orthorhombic MgGeN2 (Pna21), Bi substituting for Mg, 1 in 8; BEEF-vdW; cell spin magnetic moment: 0.999 μB; largest atomic spin magnetic moment: 0.324 μB
calcium iodide (CaI2) (R-3m), neutral point defect Ca_i, supercell size: 36 atoms; rVV10; cell spin magnetic moment: 0.086 μB; largest atomic spin magnetic moment: 0.012 μB
Sr2AlNbO6 (Fm-3m), In substituting for Nb, 1 in 4; MS-PBEl (remark: doubtful: the moment doesn't fit the electron count, so bands are partly filled on this k-mesh); cell spin magnetic moment: 1.546 μB; largest atomic spin magnetic moment: 0.123 μB
chromium diarsenide (CrAs2) (Pnn2), neutral point defect V_Cr, supercell size: 36 atoms; PBEsol (remark: doubtful: the moment doesn't fit the electron count, so bands are partly filled on this k-mesh); cell spin magnetic moment: 2.532 μB; largest atomic spin magnetic moment: 2.371 μB
Sr-åkermanite (strontium magnesium disilicate), point defect Au_Mg, sublattice concentration 1/4; LMBJ; cell spin magnetic moment: 1 μB; largest atomic spin magnetic moment: 0.512 μB
ordered InP0.5As0.25Sb0.25 (P-4m2), point defect Sn_Sb, sublattice concentration 1/4; r²SCAN+rVV10 (remark: doubtful); cell spin magnetic moment: 0.258 μB; largest atomic spin magnetic moment: 0.058 μB
As3BrO6Pb2 (P21/m), point defect Sn_As (site 1 of 3), sublattice concentration 1/12; PBEsol; cell spin magnetic moment: 1 μB
IrMnSnTi (F-43m), neutral point defect Sn_Mn, supercell size: 32 atoms; LAK (remark: doubtful: the moment doesn't fit the electron count, so bands are partly filled on this k-mesh); cell spin magnetic moment: 20.64 μB; largest atomic spin magnetic moment: 3.438 μB
plutonium dioxide (PuO2) (Fm-3m), point defect Cl_O, sublattice concentration 1/16; TM; cell spin magnetic moment: 33 μB; largest atomic spin magnetic moment: 4.305 μB
hexagonal barium titanate, point defect P_O (site 1 of 2), sublattice concentration 1/18; PBEsol (remark: doubtful); cell spin magnetic moment: 0.200 μB; largest atomic spin magnetic moment: 0.088 μB
BeH2O2 (P212121), Au substituting for Be, 1 in 8; PBEsol+SOC; cell spin magnetic moment: 0.977 μB; largest atomic spin magnetic moment: 0.440 μB; maximum on-site orbital magnetic moment (absolute value): 0.228 μB
Ba3Tm2O5Cl2 (I4/mmm), Br substituting for Cl, 1 in 4; PBEsol; cell spin magnetic moment: 8 μB; largest atomic spin magnetic moment: 1.815 μB